Relaxed structures from a DFT study of interstitial H at the Ga core of the 30° Shockley partial in GaSb (F-43m)

They can include metastable forms and reference structures, such as a clean host or a free molecule. Learned potentials proposed many of the starting structures, and made any amorphous part.

The defect in the perfect supercell (Ga288HSb288, charge +1), relaxed in r2SCAN:
577
Lattice="22.5373 -21.2484 0 22.5373 21.2484 0 0 0 17.3492" pbc="T T T"
Sb 22.539 -18.591 0.001
Ga 25.042 -17.709 0.001
Sb 25.036 -15.054 0.001
Sb 17.528 -15.05 0
Ga 20.032 -14.165 0
Ga 27.539 -14.173 0.002
Sb 12.52 -11.51 0
Sb 20.029 -11.51 0
Sb 27.531 -11.516 0.002
Ga 15.024 -10.624 0
Ga 22.532 -10.624 0.001
Ga 30.032 -10.637 0.011
Sb 15.024 -7.969 0
Sb 22.529 -7.969 0
Sb 29.991 -7.977 0.018
Ga 10.019 -7.084 0
Ga 17.526 -7.083 0
Ga 25.029 -7.08 0.002
Sb 10.018 -4.428 0
Sb 17.527 -4.427 0
Sb 25.035 -4.426 0.001
Sb 32.548 -4.408 -0.001
Sb 40.082 -4.417 0.006
Ga 5.014 -3.542 0
Ga 12.522 -3.543 0
Ga 20.03 -3.541 0
Ga 27.535 -3.537 0.004
Ga 35.057 -3.532 0.028
Sb 5.011 -0.887 0
Sb 12.521 -0.887 0
Sb 20.032 -0.885 0
Sb 27.541 -0.883 0
Sb 35.058 -0.878 0.001
Sb 42.578 -0.88 0.002
Ga 0.009 0.002 0.001
Ga 7.515 -0.004 0
Ga 15.025 -0.003 0
Ga 22.534 0.001 0
Ga 30.044 0.004 0.002
Ga 37.566 0.006 0.004
Sb 7.512 2.652 0.001
Sb 15.026 2.654 0
Sb 22.537 2.656 0
Sb 30.048 2.658 0
Sb 37.562 2.66 0.001
Ga 10.017 3.534 0.001
Ga 17.53 3.537 0.001
Ga 25.04 3.542 0
Ga 32.552 3.543 0
Ga 40.068 3.544 0.001
Sb 10.015 6.191 0.002
Sb 17.533 6.194 0.002
Sb 25.042 6.197 0
Sb 32.554 6.198 0
Ga 12.522 7.068 0.001
Ga 20.037 7.08 0
Ga 27.546 7.083 0
Ga 35.057 7.083 0
Sb 12.524 9.731 0.016
Sb 20.041 9.737 0.002
Sb 27.548 9.738 0
Ga 22.545 10.624 0.001
Ga 30.052 10.624 0
Sb 22.548 13.28 0.002
Sb 30.053 13.279 0
Ga 17.589 14.177 0.017
Ga 25.052 14.166 0
Sb 25.048 16.822 0.001
Ga 20.052 17.715 0.002
Ga 32.47 -7.051 0.097
Sb 15.086 13.263 0.064
Ga 21.287 -17.706 2.169
Sb 21.283 -15.051 2.169
Sb 28.794 -15.055 2.17
Ga 16.276 -14.164 2.169
Ga 23.786 -14.167 2.17
Sb 16.275 -11.509 2.169
Sb 23.782 -11.512 2.17
Sb 31.293 -11.516 2.174
Ga 11.269 -10.624 2.168
Ga 18.778 -10.624 2.169
Ga 26.283 -10.626 2.173
Sb 11.27 -7.969 2.168
Sb 18.777 -7.968 2.169
Sb 26.269 -7.971 2.176
Sb 33.809 -7.977 2.183
Ga 13.772 -7.083 2.168
Ga 21.279 -7.082 2.17
Ga 28.761 -7.077 2.193
Ga 36.305 -7.06 2.188
Sb 6.264 -4.428 2.169
Sb 13.773 -4.428 2.168
Sb 21.281 -4.426 2.169
Sb 28.791 -4.423 2.17
Sb 36.321 -4.413 2.182
Ga 8.768 -3.543 2.169
Ga 16.276 -3.542 2.168
Ga 23.783 -3.539 2.17
Ga 31.294 -3.532 2.178
Ga 38.829 -3.531 2.174
Sb 1.257 -0.884 2.17
Sb 8.766 -0.888 2.169
Sb 16.277 -0.886 2.169
Sb 23.786 -0.884 2.169
Sb 31.299 -0.879 2.17
Sb 38.819 -0.878 2.171
Ga 3.761 -0.001 2.169
Ga 11.27 -0.004 2.169
Ga 18.78 -0.001 2.169
Ga 26.289 0.002 2.17
Ga 33.803 0.006 2.172
Ga 41.325 0.005 2.17
Sb 3.757 2.655 2.169
Sb 11.269 2.652 2.17
Sb 18.781 2.655 2.17
Sb 26.292 2.657 2.169
Sb 33.806 2.659 2.169
Sb 41.32 2.659 2.17
Ga 6.261 3.537 2.169
Ga 13.773 3.535 2.169
Ga 21.285 3.541 2.169
Ga 28.796 3.543 2.169
Ga 36.31 3.545 2.17
Sb 13.774 6.193 2.172
Sb 21.287 6.197 2.17
Sb 28.798 6.197 2.169
Sb 36.31 6.199 2.169
Ga 8.76 7.074 2.171
Ga 16.278 7.077 2.169
Ga 23.791 7.082 2.169
Ga 31.302 7.083 2.168
Sb 16.28 9.736 2.173
Sb 23.793 9.738 2.17
Sb 31.303 9.738 2.168
Ga 11.257 10.614 2.179
Ga 18.788 10.621 2.169
Ga 26.298 10.624 2.169
Sb 18.809 13.278 2.187
Sb 26.299 13.279 2.17
Ga 21.31 14.17 2.175
Ga 28.803 14.165 2.169
Sb 21.296 16.825 2.172
Ga 23.8 17.709 2.17
Sb 22.538 -18.592 4.338
Ga 25.043 -17.708 4.338
Sb 25.039 -15.052 4.337
Sb 17.528 -15.05 4.338
Ga 20.031 -14.165 4.338
Ga 27.542 -14.168 4.338
Sb 12.52 -11.51 4.337
Sb 20.029 -11.51 4.338
Sb 27.539 -11.512 4.338
Ga 15.024 -10.624 4.337
Ga 22.531 -10.624 4.338
Ga 30.041 -10.625 4.341
Sb 15.023 -7.968 4.337
Sb 22.526 -7.969 4.34
Sb 30.044 -7.969 4.34
Ga 10.02 -7.084 4.337
Ga 17.525 -7.082 4.337
Ga 25.025 -7.08 4.345
Ga 32.546 -7.076 4.346
Sb 10.019 -4.428 4.337
Sb 17.527 -4.427 4.337
Sb 25.036 -4.425 4.338
Sb 32.553 -4.423 4.34
Sb 40.074 -4.423 4.341
Ga 5.015 -3.542 4.338
Ga 12.522 -3.543 4.337
Ga 20.03 -3.54 4.338
Ga 27.538 -3.536 4.34
Ga 35.054 -3.531 4.346
Sb 5.012 -0.887 4.338
Sb 12.522 -0.887 4.337
Sb 20.031 -0.885 4.337
Sb 27.542 -0.882 4.338
Sb 35.059 -0.878 4.339
Sb 42.575 -0.883 4.338
Ga 0.005 0.002 4.338
Ga 7.515 -0.003 4.338
Ga 15.025 -0.002 4.337
Ga 22.534 0.001 4.337
Ga 30.045 0.004 4.339
Ga 37.564 0.005 4.339
Sb 7.513 2.654 4.338
Sb 15.025 2.654 4.338
Sb 22.537 2.656 4.337
Sb 30.049 2.658 4.338
Sb 37.563 2.659 4.338
Ga 10.016 3.537 4.338
Ga 17.529 3.54 4.338
Ga 25.04 3.542 4.337
Ga 32.552 3.544 4.338
Ga 40.068 3.544 4.338
Sb 10.015 6.193 4.338
Sb 17.53 6.197 4.339
Sb 25.042 6.197 4.337
Sb 32.554 6.199 4.337
Ga 12.518 7.077 4.338
Ga 20.035 7.081 4.338
Ga 27.546 7.083 4.337
Ga 35.057 7.084 4.338
Sb 12.52 9.735 4.341
Sb 20.036 9.737 4.339
Sb 27.548 9.738 4.338
Ga 15.023 10.623 4.339
Ga 22.542 10.624 4.338
Ga 30.052 10.623 4.337
Sb 15.029 13.279 4.341
Sb 22.55 13.279 4.343
Sb 30.054 13.279 4.337
Ga 17.534 14.171 4.34
Ga 25.053 14.166 4.34
Sb 25.048 16.822 4.338
Ga 20.043 17.711 4.339
Ga 21.287 -17.706 6.506
Sb 21.284 -15.051 6.506
Sb 28.795 -15.054 6.506
Ga 16.276 -14.164 6.506
Ga 23.787 -14.166 6.506
Sb 16.274 -11.509 6.506
Sb 23.784 -11.51 6.506
Sb 31.297 -11.513 6.506
Ga 11.269 -10.624 6.506
Ga 18.777 -10.624 6.506
Ga 26.286 -10.624 6.506
Ga 33.799 -10.625 6.506
Sb 11.27 -7.969 6.506
Sb 18.773 -7.968 6.506
Sb 26.287 -7.969 6.506
Sb 33.805 -7.969 6.506
Ga 13.773 -7.083 6.506
Ga 21.273 -7.081 6.506
Ga 28.79 -7.08 6.506
Ga 36.308 -7.078 6.506
Sb 6.265 -4.428 6.506
Sb 13.773 -4.428 6.506
Sb 21.282 -4.426 6.506
Sb 28.793 -4.425 6.506
Sb 36.314 -4.423 6.506
Ga 8.768 -3.543 6.506
Ga 16.276 -3.542 6.506
Ga 23.784 -3.538 6.506
Ga 31.294 -3.536 6.506
Ga 38.819 -3.535 6.506
Sb 1.256 -0.885 6.506
Sb 8.767 -0.887 6.506
Sb 16.277 -0.886 6.506
Sb 23.786 -0.883 6.506
Sb 31.3 -0.882 6.506
Sb 38.818 -0.881 6.506
Ga 3.76 -0.001 6.506
Ga 11.27 -0.003 6.506
Ga 18.779 0 6.506
Ga 26.289 0.003 6.506
Ga 33.803 0.007 6.506
Ga 41.323 0.004 6.506
Sb 3.757 2.655 6.506
Sb 11.269 2.654 6.506
Sb 18.781 2.656 6.506
Sb 26.292 2.658 6.506
Sb 33.805 2.66 6.506
Sb 41.32 2.658 6.506
Ga 6.261 3.538 6.506
Ga 13.772 3.538 6.506
Ga 21.285 3.541 6.506
Ga 28.796 3.543 6.506
Ga 36.31 3.544 6.506
Sb 13.773 6.195 6.506
Sb 21.287 6.196 6.506
Sb 28.798 6.198 6.506
Sb 36.309 6.199 6.506
Ga 8.761 7.079 6.506
Ga 16.276 7.081 6.506
Ga 23.791 7.082 6.506
Ga 31.302 7.083 6.506
Sb 16.279 9.739 6.506
Sb 23.792 9.738 6.506
Sb 31.303 9.738 6.506
Ga 18.784 10.625 6.506
Ga 26.297 10.623 6.506
Sb 18.785 13.281 6.506
Sb 26.303 13.279 6.506
Ga 21.291 14.168 6.506
Ga 28.806 14.165 6.506
Sb 21.292 16.823 6.506
Ga 23.797 17.708 6.506
Sb 22.538 -18.592 8.674
Ga 25.043 -17.708 8.674
Sb 25.039 -15.052 8.674
Sb 17.528 -15.05 8.674
Ga 20.031 -14.165 8.674
Ga 27.542 -14.168 8.673
Sb 12.52 -11.509 8.675
Sb 20.029 -11.51 8.674
Sb 27.539 -11.512 8.673
Ga 15.023 -10.624 8.675
Ga 22.531 -10.624 8.673
Ga 30.041 -10.625 8.67
Sb 15.023 -7.968 8.675
Sb 22.526 -7.969 8.672
Sb 30.044 -7.969 8.672
Ga 10.02 -7.084 8.675
Ga 17.525 -7.082 8.675
Ga 25.025 -7.08 8.667
Ga 32.545 -7.076 8.667
Sb 10.019 -4.428 8.675
Sb 17.527 -4.427 8.675
Sb 25.036 -4.425 8.674
Sb 32.553 -4.423 8.672
Sb 40.074 -4.423 8.672
Ga 5.015 -3.542 8.674
Ga 12.522 -3.543 8.675
Ga 20.03 -3.541 8.674
Ga 27.538 -3.536 8.672
Ga 35.054 -3.531 8.666
Sb 5.012 -0.887 8.674
Sb 12.522 -0.887 8.674
Sb 20.031 -0.885 8.674
Sb 27.542 -0.882 8.674
Sb 35.059 -0.878 8.673
Sb 42.575 -0.883 8.674
Ga 0.005 0.002 8.674
Ga 7.515 -0.003 8.674
Ga 15.025 -0.002 8.674
Ga 22.534 0.001 8.675
Ga 30.045 0.004 8.673
Ga 37.564 0.005 8.673
Sb 7.513 2.654 8.674
Sb 15.025 2.654 8.674
Sb 22.537 2.656 8.675
Sb 30.049 2.658 8.675
Sb 37.563 2.659 8.674
Ga 10.016 3.537 8.674
Ga 17.529 3.54 8.674
Ga 25.04 3.542 8.675
Ga 32.552 3.544 8.675
Ga 40.068 3.544 8.674
Sb 10.015 6.193 8.673
Sb 17.53 6.197 8.673
Sb 25.042 6.197 8.675
Sb 32.554 6.199 8.675
Ga 12.518 7.077 8.673
Ga 20.035 7.081 8.674
Ga 27.546 7.083 8.675
Ga 35.057 7.084 8.675
Sb 12.52 9.735 8.671
Sb 20.036 9.737 8.673
Sb 27.548 9.738 8.675
Ga 15.023 10.623 8.673
Ga 22.542 10.624 8.674
Ga 30.052 10.623 8.675
Sb 15.029 13.279 8.671
Sb 22.55 13.279 8.669
Sb 30.054 13.279 8.675
Ga 17.534 14.171 8.672
Ga 25.053 14.166 8.672
Sb 25.048 16.822 8.674
Ga 20.043 17.711 8.674
Ga 21.287 -17.706 10.843
Sb 21.283 -15.051 10.842
Sb 28.794 -15.055 10.842
Ga 16.276 -14.164 10.843
Ga 23.786 -14.167 10.842
Sb 16.275 -11.509 10.843
Sb 23.782 -11.512 10.842
Sb 31.293 -11.516 10.838
Ga 11.269 -10.624 10.844
Ga 18.778 -10.624 10.843
Ga 26.283 -10.626 10.839
Sb 11.27 -7.969 10.844
Sb 18.777 -7.968 10.843
Sb 26.269 -7.971 10.836
Sb 33.809 -7.977 10.829
Ga 13.772 -7.083 10.844
Ga 21.279 -7.082 10.842
Ga 28.761 -7.077 10.818
Ga 36.305 -7.06 10.825
Sb 6.264 -4.428 10.843
Sb 13.773 -4.428 10.843
Sb 21.281 -4.426 10.843
Sb 28.791 -4.423 10.842
Sb 36.321 -4.413 10.83
Ga 8.768 -3.543 10.843
Ga 16.276 -3.542 10.843
Ga 23.783 -3.539 10.842
Ga 31.294 -3.532 10.834
Ga 38.829 -3.531 10.838
Sb 1.257 -0.884 10.842
Sb 8.766 -0.888 10.843
Sb 16.277 -0.886 10.843
Sb 23.786 -0.884 10.843
Sb 31.299 -0.879 10.842
Sb 38.819 -0.878 10.841
Ga 3.761 -0.001 10.842
Ga 11.27 -0.004 10.843
Ga 18.78 -0.001 10.843
Ga 26.289 0.002 10.842
Ga 33.803 0.006 10.84
Ga 41.325 0.005 10.842
Sb 3.757 2.655 10.842
Sb 11.269 2.652 10.842
Sb 18.781 2.655 10.842
Sb 26.292 2.657 10.843
Sb 33.806 2.66 10.843
Sb 41.32 2.659 10.843
Ga 6.261 3.537 10.842
Ga 13.773 3.535 10.843
Ga 21.285 3.541 10.843
Ga 28.796 3.543 10.843
Ga 36.31 3.545 10.842
Sb 13.774 6.193 10.84
Sb 21.287 6.197 10.842
Sb 28.798 6.197 10.844
Sb 36.31 6.199 10.843
Ga 8.76 7.074 10.841
Ga 16.278 7.077 10.842
Ga 23.791 7.082 10.843
Ga 31.302 7.083 10.844
Sb 16.28 9.736 10.839
Sb 23.793 9.738 10.842
Sb 31.303 9.738 10.844
Ga 11.257 10.614 10.833
Ga 18.788 10.621 10.843
Ga 26.298 10.624 10.843
Sb 18.809 13.278 10.825
Sb 26.299 13.279 10.842
Ga 21.31 14.17 10.838
Ga 28.803 14.165 10.843
Sb 21.296 16.824 10.841
Ga 23.8 17.709 10.842
Ga 32.469 -7.051 12.915
Sb 15.087 13.263 12.948
Sb 22.539 -18.591 13.011
Ga 25.042 -17.709 13.011
Sb 25.036 -15.054 13.011
Sb 17.528 -15.05 13.012
Ga 20.032 -14.165 13.011
Ga 27.539 -14.173 13.009
Sb 12.52 -11.51 13.012
Sb 20.029 -11.51 13.012
Sb 27.531 -11.516 13.01
Ga 15.024 -10.624 13.012
Ga 22.532 -10.624 13.011
Ga 30.032 -10.637 13
Sb 15.024 -7.969 13.012
Sb 22.528 -7.969 13.011
Sb 29.991 -7.977 12.994
Ga 10.019 -7.084 13.012
Ga 17.526 -7.083 13.012
Ga 25.029 -7.08 13.01
Sb 10.018 -4.428 13.012
Sb 17.527 -4.427 13.012
Sb 25.035 -4.426 13.011
Sb 32.547 -4.408 13.013
Sb 40.082 -4.417 13.006
Ga 5.014 -3.542 13.011
Ga 12.522 -3.543 13.012
Ga 20.03 -3.541 13.012
Ga 27.535 -3.537 13.008
Ga 35.057 -3.532 12.984
Sb 5.011 -0.887 13.011
Sb 12.521 -0.887 13.012
Sb 20.032 -0.885 13.012
Sb 27.541 -0.883 13.011
Sb 35.057 -0.878 13.011
Sb 42.578 -0.88 13.01
Ga 0.008 0.002 13.011
Ga 7.515 -0.004 13.011
Ga 15.025 -0.003 13.012
Ga 22.534 0.001 13.012
Ga 30.044 0.004 13.01
Ga 37.566 0.006 13.008
Sb 7.512 2.652 13.011
Sb 15.026 2.654 13.011
Sb 22.537 2.656 13.012
Sb 30.048 2.658 13.012
Sb 37.562 2.66 13.011
Ga 10.017 3.534 13.011
Ga 17.53 3.537 13.011
Ga 25.04 3.542 13.012
Ga 32.552 3.543 13.012
Ga 40.068 3.544 13.011
Sb 10.014 6.191 13.009
Sb 17.533 6.194 13.01
Sb 25.042 6.197 13.012
Sb 32.554 6.198 13.012
Ga 12.522 7.068 13.01
Ga 20.037 7.08 13.012
Ga 27.546 7.083 13.012
Ga 35.057 7.083 13.012
Sb 12.524 9.731 12.995
Sb 20.041 9.737 13.01
Sb 27.548 9.738 13.012
Ga 15.036 10.599 13.02
Ga 22.545 10.624 13.011
Ga 30.052 10.624 13.012
Sb 22.548 13.28 13.01
Sb 30.053 13.279 13.012
Ga 17.589 14.177 12.995
Ga 25.052 14.166 13.012
Sb 25.048 16.822 13.011
Ga 20.052 17.715 13.01
Ga 21.291 -17.702 15.18
Sb 28.78 -15.068 15.18
Sb 21.285 -15.048 15.18
Ga 16.276 -14.165 15.181
Ga 23.788 -14.165 15.18
Sb 16.275 -11.51 15.181
Sb 23.783 -11.51 15.18
Sb 31.254 -11.549 15.18
Ga 11.269 -10.624 15.181
Ga 18.778 -10.624 15.18
Ga 26.285 -10.626 15.18
Sb 33.408 -8.108 15.181
Sb 11.269 -7.969 15.181
Sb 18.777 -7.969 15.18
Sb 26.276 -7.97 15.18
H 35.076 -7.518 15.18
Ga 13.773 -7.083 15.18
Ga 21.278 -7.082 15.18
Ga 28.773 -7.075 15.18
Ga 36.761 -6.922 15.181
Sb 6.264 -4.428 15.181
Sb 13.773 -4.428 15.18
Sb 21.282 -4.427 15.18
Sb 28.785 -4.423 15.181
Sb 36.334 -4.338 15.181
Ga 8.768 -3.543 15.18
Ga 16.276 -3.542 15.18
Ga 23.784 -3.539 15.18
Ga 31.283 -3.532 15.181
Ga 38.864 -3.501 15.181
Sb 1.255 -0.886 15.181
Sb 8.766 -0.888 15.18
Sb 16.277 -0.886 15.18
Sb 23.786 -0.884 15.181
Sb 31.298 -0.879 15.181
Sb 38.831 -0.856 15.181
Ga 3.759 -0.005 15.18
Ga 11.27 -0.004 15.18
Ga 18.78 -0.001 15.18
Ga 26.289 0.002 15.18
Ga 33.802 0.004 15.181
Ga 41.338 0.015 15.181
Sb 3.752 2.65 15.18
Sb 11.268 2.653 15.18
Sb 18.782 2.655 15.181
Sb 26.292 2.657 15.181
Sb 33.806 2.658 15.181
Sb 41.324 2.667 15.181
Ga 6.256 3.526 15.18
Ga 13.773 3.534 15.18
Ga 21.285 3.54 15.18
Ga 28.795 3.543 15.181
Ga 36.31 3.543 15.181
Sb 13.775 6.193 15.18
Sb 21.288 6.196 15.181
Sb 28.798 6.198 15.181
Sb 36.309 6.198 15.181
Ga 8.747 7.043 15.18
Ga 16.281 7.068 15.18
Ga 23.791 7.082 15.181
Ga 31.301 7.083 15.181
Sb 16.295 9.727 15.181
Sb 23.793 9.738 15.181
Sb 31.303 9.738 15.181
Ga 11.241 10.496 15.18
Ga 18.799 10.623 15.181
Ga 26.298 10.624 15.181
Sb 18.8 13.279 15.181
Sb 26.3 13.279 15.181
Ga 21.305 14.169 15.181
Ga 28.803 14.165 15.181
Sb 21.295 16.824 15.181
Ga 23.799 17.708 15.181
Ga 15.036 10.599 17.341
